First-principles data

SiO2 (space group P41212), α-cristobalite structure, in tension along [001], other stresses relaxed; r²SCAN (remark: past the first instability in r2SCAN); length of the most stretched Si–O bond at 30% tensile strain 1.648 Å; length of the most stretched Si–O bond at 32.5% tensile strain 1.657 Å; length of the most stretched Si–O bond at 35% tensile strain 1.666 Å; length of the most stretched Si–O bond at 37.5% tensile strain 1.677 Å; length of the most stretched Si–O bond at 40% tensile strain 1.686 Å; length of the most stretched Si–O bond at 42.5% tensile strain 1.698 Å